DFT results

* GaInSe2 (P-3m1), two-dimensional structure, 1-layer slab: PBE+D3(BJ) (remark: doubtful) CBM depth below vacuum 4.45 eV
* tetragonal germania (001) surface, 8.7 Å thick: MS2 ionisation energy 7.33 eV
* Zn6SeTe5 (C2): PBEsol E_form -0.43 eV/atom
* BiPd (11-20) surface (P6_3/mmc), 10.7 Å thick: PW91 (remark: doubtful) DOS within ~0.2 eV of EF 0.543 states/eV per atom
* niobium disilicide (P3_212), neutral Si antisite on the Nb site, 27-atom supercell: r2SCAN DOS within ~0.4 eV of EF 0.297 states/eV per atom
* BrClN2Ti2 (Pmm2), two-dimensional structure, 3L: LDA cleavage energy 0.17 J/m²
* Ba2HfS6Zr (P2_1/c): rev-vdW-DF2 average electron effective mass 0.28 m_e
* β-GaS (P63/mmc), sheet, 2 layers: r²SCAN+D3(BJ) CBM depth below vacuum 3.78 eV
* C2GaV (P6_3mc): HSE06 calculated minimum direct energy gap 1.673 eV
* AlGa4N6Y (Cm), neutral Al self-interstitial, 36-atom supercell: r2SCAN largest displacement magnitude among host-lattice atoms 0.439 Å
* PtSi2Ti (100) surface (Pmn2_1), 6.1 Å thick: MACE-MPA-0 (machine-learned potential) γ_surf 1.19 J/m²
* AlGaIn2O8Zn2 (R3m): MACE-MPA-0+D3(BJ) (machine-learned potential) Voigt–Reuss–Hill shear modulus 56.52 GPa, E_Hill 151.9 GPa, elastic stiffness coefficient c11 234.6 GPa, elastic stiffness coefficient c12 129.0 GPa, elastic stiffness coefficient c13 118.1 GPa, elastic stiffness coefficient c33 263.3 GPa
* Al5Mo (10-10) surface (P6_322), 12.7 Å thick: r2SCAN work function 4.10 eV
* beta-AgLi (Pm-3m): rSCAN DOS within ~0.2 eV of EF 0.278 states/eV per atom, mean Fermi velocity ⟨vF⟩ 10.73 10⁵ m/s
* AlAs5Ga7Sb3 (Pm): HSE06@PBE calculated bandgap energy 0.81 eV
* face-centered cubic cobalt (111) surface, 6.1 Å thick: revPBE net magnetization 1.80 μ_B/atom
* Al3O6Y (Cm): r2SCAN V/N 11.0 A^3/atom
* SSeZn2 (P6_3mc), Al-on-Zn substitution (next to 1 S and 3 Se), 1 out of 16: r2SCAN substitutional energy 1.30 eV
* chalcopyrite cadmium germanium arsenide (I-42d): r2SCAN B0 61 GPa [observed: bulk modulus 70 GPa]
* indium monotelluride (R3m), neutral In-site vacancy (site 1 of 2), 28-atom supercell at +1.2% equibiaxial strain parallel to (0001), In-rich growth conditions: MACE-MPA-0+D3(BJ) (machine-learned potential) defect formation enthalpy ΔHf 1.52 eV
* boron nitride (P-6m2), two-dimensional structure, 2L: LDA (remark: doubtful) CBM depth below vacuum 1.84 eV [observed: BN (cubic, F-43m): electron affinity -0.3 eV]
* AgMgZn (Cmcm): LDA DOS within ~0.4 eV of EF 0.270 states/eV per atom
* AsGa3P2 (I-4m2), neutral As-site vacancy, supercell size: 30 atoms, reference: pure elements: MACE-MPA-0 (machine-learned potential) defect formation enthalpy ΔHf 2.43 eV
* As2Co2Sr (101) surface (I4/mmm), 7.4 Å thick: PET-OMat-S (machine-learned potential) γ_surf 0.81 J/m²